Crystal & Space group & Case & Functional & Result \\
\hline
cesium iodide (CsI) & No. 225 & under biaxial strain of -3% in the (001) plane & PBE+D3(BJ) & lowest optical phonon at the zone centre (negative if imaginary) 58.76 cm⁻¹ \\
AgLiS & Cmcm & +2% biaxial strain in the (010) plane & PET-OMAD-S (machine-learned potential) & volume 18.4 Å³ per atom \\